Simulation summary

Task: estimate the DFT-HSE06 result for the (100) surface of Cd2SnO4 (C2/m) (10.0 Å film).
Answer: calculated Eg (direct) 2.235 eV

Task: estimate the DFT-HSE06 result for trigonal In2Ga4As3Sb3 (P31m).
Answer: calculated Eg (direct) 0.310 eV

Q: What does DFT-HSE06 give for the (11-20) rhombohedral RbTlI2 surface (R3m) (14.7 Å film)?
A: The calculated Eg (direct) is 3.677 eV.

Task: estimate the WC result for monoclinic Cu2GeO3 (Cc).
Answer: calculated Eg (direct) 0.240 eV